1. rhombohedral KNCO in R3m, no. 160, (11-20) surface plane, 12.5 Å thick film: DFT-PBEsol E_surf 0.17 J m-2